formula; symmetry; system; theory; remark; result
GaV2C MAX phase; -; +2.4% biaxial strain in the (10-10) plane; LDA; -; calculated bandgap 0.00 eV
Ge2Ga2S5; P-3m1; -; r2SCAN+rVV10; -; "lattice parameter a 3.630 Å; unit-cell parameter c 14.97 Å; ρ_calc 4.325 g/cm^3; mean distance to the closest neighbouring atom 2.502 Å; shortest center-to-vertex distance in the S coordination polyhedron 2.361 Å; largest S–ligand distance in the first coordination shell 2.698 Å"
xenon (Xe); Fm-3m; at 8 GPa; LDA; -; hole eff. mass (directional harmonic avg.) 0.644 m0
O1-nickel dioxide; -; -1.5% uniaxial strain along [0001]; r2SCAN+D3(BJ); doubtful; hole eff. mass (directional harmonic avg.) 3.396 m0
PbGe3Te4; R3m; -; QSGW; -; calculated bandgap 0.92 eV
Sn3Si3P8; Pm; -; PET-OMAD-S (machine-learned potential); without LO-TO splitting; highest-frequency Γ mode without LO–TO splitting 523 cm⁻¹
Cu3AsS4; P-43m; -2.4% biaxial strain in the (001) plane; HSE06; -; average DOS within approximately ±0.2 eV of the Fermi level 0.087 states/eV per atom
Sn2NiY; Cmcm; -; MACE-MPA-0 (machine-learned potential); without LO-TO splitting; highest-frequency Γ mode without LO–TO splitting 263 cm⁻¹